cubic MgNi₂Cd (space group No. 225) by a learned potential, at 300 K with vibrations, on a structure that the potential relaxed and DFT didn't → V(300 K) from an ML potential including phonons 14.42 Å3/atom
hexagonal Zr₃TiTe₄ (space group No. 187) by r2SCAN meta-GGA → enthalpy of formation -0.95 eV atom⁻¹
trigonal WMo₃As₈Te₈ (space group No. 156), pair: Mo W by a learned potential → minimum ΔE_swap for one atom pair (MLIP energies and geometries, no DFT relaxation) 0.00 eV, machine-learned potential energy difference, lowest competing ordering minus the given structure, in cells relaxed by that potential and not by DFT (smallest cells, or any size if clearly below that structure) 0.0 meV atom⁻¹
rhombohedral ZrTiN₂ (space group No. 166) by DFT (PBEsol) → enthalpy of formation -1.88 eV atom⁻¹
tetragonal TlBiO₂ (space group No. 99) by HSE06 hybrid DFT → calculated min. direct gap 2.58 eV
triclinic YScTe₃Se (space group No. 2) by r2SCAN meta-GGA → bulk modulus K 42 GPa
rhombohedral Sc₂Zr₆Ir (space group No. 148) by r2SCAN meta-GGA → volume 22.2 Å3/atom
zinc-blende magnesium selenide (space group No. 216), temperature: 300 by Boltzmann equation in r2SCAN → isotropic average of the lattice thermal conductivity tensor at room temperature (Boltzmann transport, r2SCAN meta-GGA) 26.88 W m⁻¹ K⁻¹, r2SCAN phonon thermal conductivity κ_ph in the direction of poorest heat conduction at room temperature 26.9 W m⁻¹ K⁻¹, ratio of κ_L in the most conductive direction to that in the least conductive at room temperature (Boltzmann transport, r²SCAN) 1.00, average phonon linewidth-to-frequency ratio at room temperature from the Boltzmann transport equation with r2SCAN 0.74 %, off-diagonal fraction κ_OD/κ_L at room temperature (BTE, r2SCAN) 0.65 %
tetragonal CoNi₃Si₈ (space group No. 139) by r2SCAN meta-GGA → volume 12.7 Å3/atom
cubic RbCuTeS₃ (space group No. 198) by r2SCAN+rVV10 → bulk modulus K 15 GPa
scheelite hafnium germanate by r2SCAN, Reuss's bound at 300 K → B_R (300 K, r2SCAN) 227.1 GPa [expt.: bulk modulus 242 GPa]
monoclinic K₄Ti₉O₂₀ (space group No. 5) by r2SCAN+U → calculated density 3.39 g/cc, E_hull (compound itself excluded from the hull) 34 meV atom⁻¹